Calculated properties

Hf3V4N7 (hafnium vanadium nitride) (space group C2/m)
functional: r2SCAN
formation energy: -1.48 eV atom⁻¹

CsCl-type CuZr
functional: TPSS
remark: doubtful: it includes the strain energy of another functional's geometry
formation energy: -0.10 eV atom⁻¹